Calculated properties

[r2SCAN+U (on a learned potential's structures, which DFT didn't relax again where its forces were small, with any size correction from that potential's own relaxations)] double perovskite MoMnBa2O6: migration barrier for interstitial H in all three directions = 0.602 eV
[r²SCAN] monoclinic NbTiSbO6(31-1) surface [Cc, monoclinic]: surface energy = 0.87 J/m²
[r²SCAN] monoclinic Cu7Sb [P21/m, monoclinic]: formation energy = 0.07 eV per atom
[r2SCANh] CdGeP2 chalcopyrite: formation energy = -0.18 eV per atom; vs experiment: formation enthalpy = -97.2 kJ/mol
[r²SCAN] rhombohedral Pt3Y4 [R-3, rhombohedral]: volume = 23.4 Å³ per atom
[HSEsol] tetragonal Al27TlCu8As18Se18 [P-4m2, tetragonal]: magnetic moment = 0.00 μB per atom
[r2SCAN+U] Cr2F5 [C2/c]: density = 3.70 g/cm³, energy above competing phases = 10 meV/atom
[r²SCAN] HfZr4N5 [I4/m]: volume = 12.0 Å³ per atom